Calculated properties

## cubic gallium monophosphide, Hf$_\text{Ga}$, charge 0, spin 1/2, about D2 symmetry, nucleus: Ga with 4 P at 2.35 to 2.36 Å, 3.9 Å from the atom with the most spin, mean of 4 alike, the higher in isotropic coupling's size of 2 such
HSE06 hybrid DFT results
remark: the isotropic part lacks core polarization
Fermi contact term for ⁶⁹Ga: 99.4 MHz
Ga-69 dipolar hyperfine constant A$_{dip}$ (A∥ = A$_{iso}$ + 2A_dip): 1.97 MHz

## cubic boron monoarsenide (F$\bar{4}$3m, cubic), Na$_\text{B}$, q = -2, Na relaxed off-site to a vacancy–interstitial-like geometry, no electron–phonon scattering, defect density 1e20 cm⁻³
r²SCAN + T-matrix and Boltzmann transport results
remark: this method missed its lab check on dopants that give free carriers
average rate of phonon scattering by defects at 1.5 THz: 1.7 ns⁻¹
average rate of phonon scattering by defects at 2 THz: 9.0 ns⁻¹
average rate of phonon scattering by defects at 3 THz: 79 ns⁻¹
average rate of phonon scattering by defects at 4 THz: 140 ns⁻¹
average rate of phonon scattering by defects at 6 THz: 100 ns⁻¹
average rate of phonon scattering by defects at 8 THz: 99 ns⁻¹

## In-Zn-O in the amorphous phase (In:Zn at. ratio 1:2), O atom (neighbours Zn at 1.94 Å (which has 4 O), Zn at 1.97 Å (4 O), Zn at 2.00 Å (4 O), In at 2.19 Å (4 O); 3.15 Å from the defect) at an O vacancy (charge 0; the missing O was bonded to 1 In and 3 Zn; nearest metals Zn at 1.6 Å, In at 1.6 Å, Zn at 2.2 Å, Zn at 2.8 Å and In at 3.3 Å), 1 eV line broadening, absolute energy scale set by the measured peak of ZnO
r²SCAN with a full core hole results
remark: not checked against measurements; a learned potential made the glass; it may ionize in a larger cell
O K-edge absorption cross section at the 1st of 3 peaks: 1.01 Mb
X-ray absorption cross-section σ at the 2nd of 3 O K-edge peaks: 0.82 Mb
peak absorption cross section σ$_{peak}$ at the oxygen K edge (3rd peak out of 3): 0.81 Mb

## In-Ga-O in the amorphous phase (In:Ga at. ratio 1:2), Ga atom (bonded to 5 O at 1.84 to 2.05 Å), quenched, defect-free, sample ID 5
HSE06 on r²SCAN geometries results
remark: such values missed their lab check; a learned potential made the glass
⁷¹Ga quadrupole coupling constant (C_Q): -15.6 MHz